## tetragonal TbNi₂P₂ (space group I4/mmm)
r²SCAN results
volume-normalized absorption cross section of a small nanosphere in water (400–700 nm): 16 μm²/μm³
volume-normalized absorption cross section of a small nanosphere in water (700–1350 nm): 6.0 μm²/μm³

## half-Heusler MnCuSb
r²SCAN results
volume-normalized absorption cross section of a small nanosphere in water (400–700 nm): 9.7 μm²/μm³
volume-normalized absorption cross section of a small nanosphere in water (700–1350 nm): 3.1 μm²/μm³

## hexagonal Sc₃Hf₄ (space group P6₃/m)
r²SCAN results
volume-normalized absorption cross section of a small nanosphere in water (400–700 nm): 14 μm²/μm³
volume-normalized absorption cross section of a small nanosphere in water (700–1350 nm): 5.6 μm²/μm³

## orthorhombic Y₄PtCu₃ (space group Pmm2)
r²SCAN results
volume-normalized absorption cross section of a small nanosphere in water (400–700 nm): 27 μm²/μm³
volume-normalized absorption cross section of a small nanosphere in water (700–1350 nm): 5.6 μm²/μm³

## orthorhombic Pd₃AuGa₂ (space group Ibam)
r²SCAN results
volume-normalized absorption cross section of a small nanosphere in water (400–700 nm): 17 μm²/μm³
volume-normalized absorption cross section of a small nanosphere in water (700–1350 nm): 5.6 μm²/μm³

## tetragonal Ca₂TaIr₄Ge₃ (space group P-4m2)
r²SCAN results
volume-normalized absorption cross section of a small nanosphere in water (400–700 nm): 14 μm²/μm³
volume-normalized absorption cross section of a small nanosphere in water (700–1350 nm): 5.1 μm²/μm³

## cubic Sc₂Ir (space group Fd-3m)
r²SCAN results
volume-normalized absorption cross section of a small nanosphere in water (400–700 nm): 13 μm²/μm³
volume-normalized absorption cross section of a small nanosphere in water (700–1350 nm): 4.4 μm²/μm³

## FeRuAlSi (space group F-43m)
r²SCAN results
volume-normalized absorption cross section of a small nanosphere in water (400–700 nm): 14 μm²/μm³
volume-normalized absorption cross section of a small nanosphere in water (700–1350 nm): 10 μm²/μm³